[PBEsol on HSE06 geometries] hafnium zirconate (Pc), C_O-Sr_Hf pair, polar orthorhombic phase, Hf and Zr in alternate (001) planes, charge +1, spin 1/2, on the O site with 2 Hf and 2 Zr at a mean 2.19 Å, about C1 symmetry, nucleus: Sr with 7 O at 2.26 to 3.08 Å, part of the defect, 3.13 Å from the atom with the most spin (remark: this charge is never the stable one): nuclear quadrupole coupling constant of ⁸⁷Sr = 97.8 MHz, site spin magnetisation (Voronoi-cell integration) = -0.001 electrons
[PBEsol on HSE06 geometries] hexagonal La2O3 (P-3m1), N on O's site next to Sr on La's site, charge +3, spin 1/2, on the O site with 4 La at a mean 2.39 Å, about C1 symmetry, nucleus: Sr with 7 O at 2.42 to 2.86 Å and 1 N at 2.66 Å, part of the defect, 2.66 Å from the atom with the most spin (remark: the sign means little, as η is near 1): nuclear quadrupole coupling constant of ⁸⁷Sr = 26.2 MHz
[DD-PBE0 on HSE06 geometries] polar orthorhombic hafnium(IV) oxide (Pca2_1), Sr_Hf-H_i pair, charge 0, spin 1/2, about C1 symmetry, nucleus: Sr with 7 O at 2.32 to 2.49 Å and 1 H at 2.41 Å, part of the defect, 2.32 Å from the atom with the most spin (remark: this charge is never the stable one; the electron may be partly the host's own): nuclear quadrupole coupling constant of ⁸⁷Sr = -71.3 MHz, site spin magnetisation (Voronoi-cell integration) = 0.023 electrons